Calculated properties

RbTlS in P3m1 by HSE06 → lattice parameter along the a axis 4.365 angstrom, c 6.440 angstrom